First-principles data

delta-AuSn [P6_3/mmc, no. 194], r2SCAN structure; LAK; (ρ₀λ)_a, constant mean free path: 10.8 ×10⁻¹⁶ Ω m²; c-axis ρ₀λ figure of merit in the constant-mean-free-path approximation: 12.1 ×10⁻¹⁶ Ω m²; ρ·λ (constant-MFP model, with ρ taken as 3/Tr σ): 11.2 ×10⁻¹⁶ Ω m²
Heusler LiIrGa2; r2SCAN (remark: not checked against measurements); product of bulk resistivity and electron mean free path, ρ₀λ, for constant mean free path: 8.28 ×10⁻¹⁶ Ω m²
Ca4In2N [I41/amd], r2SCAN structure; r2SCAN with spin–orbit coupling; (ρ₀λ)_a, constant mean free path: 28.0 ×10⁻¹⁶ Ω m²; c-axis ρ₀λ figure of merit in the constant-mean-free-path approximation: 133 ×10⁻¹⁶ Ω m²; ρ·λ (constant-MFP model, with ρ taken as 3/Tr σ): 38.0 ×10⁻¹⁶ Ω m²
fluorite-type LaH2, r2SCAN structure; HSE06; product of bulk resistivity and electron mean free path, ρ₀λ, for constant mean free path: 17.5 ×10⁻¹⁶ Ω m²
YAlSi (yttrium aluminum silicide) [Cmcm, no. 63], r2SCAN structure, axes a < c < b; r2SCAN; (ρ₀λ)_a, constant mean free path: 13.2 ×10⁻¹⁶ Ω m²; ρλ along the b axis at constant λ: 34.4 ×10⁻¹⁶ Ω m²; c-axis ρ₀λ figure of merit in the constant-mean-free-path approximation: 20.3 ×10⁻¹⁶ Ω m²; ρ·λ (constant-MFP model, with ρ taken as 3/Tr σ): 19.5 ×10⁻¹⁶ Ω m²
Sc4Ir7Ge6 [Im-3m], r2SCAN structure; HSE06; product of bulk resistivity and electron mean free path, ρ₀λ, for constant mean free path: 25.9 ×10⁻¹⁶ Ω m²
Sc-Zn compound ScZn12 [I4/mmm, no. 139], r2SCAN structure; PBEsol; (ρ₀λ)_a, constant mean free path: 19.4 ×10⁻¹⁶ Ω m²; c-axis ρ₀λ figure of merit in the constant-mean-free-path approximation: 11.0 ×10⁻¹⁶ Ω m²; ρ·λ (constant-MFP model, with ρ taken as 3/Tr σ): 15.5 ×10⁻¹⁶ Ω m²
rock-salt YP [Fm-3m], r2SCAN structure; LAK (remark: its Fermi surface is small, so slight doping could change this greatly); product of bulk resistivity and electron mean free path, ρ₀λ, for constant mean free path: 196 ×10⁻¹⁶ Ω m²